copper in Fm-3m, solute W on the (111) surface, unreconstructed, with the A step (close-packed, with a square microfacet), on the vicinal (557) surface with terraces 12.4 Å wide, one W per 7.6 Å of step, with W in place of a top-layer Cu atom at the step's foot
functional: DFT-PBEsol
remark: converged only to about 0.04 eV
ΔΦ relative to the clean surface: 0.14 eV

ruthenium metal in P63/mmc, solute Ag on the (0001) surface, unreconstructed, with the B step (close-packed, with a triangular microfacet), on the vicinal (01-19) surface with terraces 10.5 Å wide on average, between A and B steps in turn, one Ag per 8.1 Å of step, with Ag attached to the step as an adatom
functional: DFT-PBEsol
remark: converged only to about 0.04 eV
ΔΦ relative to the clean surface: -0.07 eV